Task: estimate the r2SCAN+rVV10//rev-vdW-DF2 result for RuO4(g) + 2 N2H4(g) → Ru(s) + 2 N2(g) + 4 H2O(g) (remark: this method missed its lab check, putting depositions too far uphill).
Answer: ΔE_rxn (electronic) -7.31 eV, reaction free energy at 200 °C with each gas at 1 bar -9.68 eV, reaction free energy at 300 °C with each gas at 1 bar -10.13 eV and reaction free energy at 400 °C with each gas at 1 bar -10.57 eV

Q: What does ωB97M-V//ωB97X-D3(BJ) give for the gas-phase dissociative ionization e⁻ + EtCHO → CH3CH2CO + H⁺ + 2 e⁻ (parent molecule: propanal)?
A: The thermochemical onset at 0 K is 17.22 eV.

Task: estimate the r2SCAN+rVV10 result for the reaction MoO2Br2 → MoO2Br* + Br* on amorphous HfO2 film surface with an areal OH density of 6.7/nm² (surface cell area 1.19 nm²) (remark: not checked against measurements; one patch of a glass that a learned potential made; other bonds change too).
Answer: ΔE_rxn (separated reactants → adsorbed products) -1.83 eV

Q: What does r2SCAN meta-GGA give for oxygen vacancy near the a-SiO2/a-InGaZnO4 interface (0.8 Å into the amorphous InGaZnO4 from interface 1, total charge +1, reaction: H in the O vacancy → the vacancy + H on a nearby anion) (remark: one path at one site in one model; only H's modes are counted; not checked against measurements)?
A: The ZPE(TS) − ZPE(initial state), H isotope is -0.094 eV, the ZPE correction to Ea,fwd with D in place of H is -0.067 eV, the zero-point energy correction to the reverse barrier for hydrogen is -0.141 eV, the zero-point energy correction to the reverse barrier for deuterium is -0.100 eV, the ZPE(final state) − ZPE(initial state), H isotope is 0.046 eV and the zero-point energy correction to the reaction energy, with deuterium is 0.033 eV.

Task: estimate the scalar-relativistic LDA result for an isolated system of one neutral sodium atom and one neutral cesium atom (lowest electronic state found, relative to the separated-atom limit) (remark: not checked against measurements).
Answer: interaction energy at a separation of 0.2 Å 10551.3 eV, interaction energy at a separation of 0.25 Å 6502.3 eV, interaction energy at a separation of 0.3 Å 4323.0 eV, interaction energy at a separation of 0.4 Å 2128.6 eV, interaction energy at a separation of 0.45 Å 1539.6 eV and interaction energy at a separation of 0.5 Å 1142.2 eV

Q: What does HSE06 hybrid DFT give for Fe on Si's site in diamond cubic Si (space group Fd-3m) (charge 0, spin 2, about Cs symmetry, nucleus: Si with 3 Si at 2.34 to 2.36 Å and 1 Fe at 2.44 Å, 2.44 Å from the atom with the most spin) (remark: rough, as it's sensitive to the k-mesh; the isotropic part lacks core polarization)?
A: The ²⁹Si principal hyperfine coupling constant (smallest in magnitude) is 7.79 MHz, the ²⁹Si A-tensor principal component of second-largest magnitude is 8.01 MHz and the largest-magnitude principal value of the ²⁹Si hyperfine tensor is 19.8 MHz.

Task: estimate the ωB97M-V//r2SCAN+rVV10 result for the reaction Ru(tmm)(CO)3 → Ru(tmm)(CO)2* + CO (Ru(tmm)(CO)3 = tricarbonyl(trimethylenemethane)ruthenium) on Si0.5Ge0.5(100)-(2×1), with one H on each dimer atom (1.22 nm² cell) (remark: r2SCAN+rVV10 missed its lab check on barriers; one random arrangement of the alloy).
Answer: activation barrier relative to the adsorbed state 1.66 eV and ΔETS (vs. separated reactants) 1.14 eV

Q: What does LAK on r2SCAN geometries give for an In atom (bonded to 6 O; 3.16 Å from the defect) at an O vacancy holding two H (charge 0; as two H on metals; the missing O was bonded to 1 In, 1 Ga and 2 Zn; nearest metals Ga at 1.9 Å, Zn at 2.1 Å, Zn at 3.1 Å, In at 3.3 Å and In at 3.4 Å) in a-InGaZnO4 (cooling rate 270 K/ps) (remark: such values missed their lab check, which had only other elements; a learned potential made the glass; includes a lasting rearrangement of the glass)?
A: The ¹¹⁵In NMR quadrupolar coupling parameter C_Q is -159 MHz.

Task: estimate the PBEsol ΔSCF on r2SCAN+rVV10 geometries result for a Si atom (bonded to 2 H and N, and to 2 Ni and Si of the surface) of intact adsorbed SiH3(NiPr2) on clean (010) face of orthorhombic NiSi (Pnma, shortest axis b) (coverage 0.89 × 10¹⁴ cm⁻²) (remark: not checked against measurements; the thin slab distorts; the surface is metastable, as it has a lower form).
Answer: ΔBE(Si 2p3/2) vs. Si bonded to 3 H and N in SiH3(NiPr2)(g) (adsorbate-free surface work function added) -0.76 eV

Q: What does r2SCAN meta-GGA give for F on O's site in amorphous Ga2O3 (at an O site originally bonded to Ga at 1.86 Å, Ga at 1.94 Å, Ga at 2.05 Å, Ga at 2.08 Å) (remark: a learned potential made the glass; not checked against measurements; one site in one model; a lower form of another sort isn't counted)?
A: The ΔE for filling V_O with ½F2 (q = 0 → +1, EF = E_CBM, negative if favorable) is -3.65 eV and the ΔE for filling V_O with ½F2 (q = +2 → +1, EF = E_CBM, negative if favorable) is -4.47 eV.

Task: estimate the r2SCAN meta-GGA result for polar orthorhombic (Pca21) ZrO2 with Si on 6.25% of the cation sites (clamped to the polar phase's (111) plane at 0% biaxial strain, in its own lowest orientation, one quasi-random Zr30Si2O64 cell) (remark: not checked against measurements).
Answer: total energy relative to the ferroelectric orthorhombic (Pca2_1) film 0.0 meV per formula unit

Task: estimate the r2SCAN meta-GGA result for substitutional Ag on the Ru site in amorphous Ru50Ta50 (mean across local environments, one per site) (remark: not checked against measurements; a learned potential made the glass; only 1 site gave a value; sites were chosen for an easy hop of the host's atom).
Answer: attractive interaction energy with a neighbouring Ru vacancy (negative if repulsive) 0.17 eV and jump barrier into an adjacent ruthenium vacancy 0.70 eV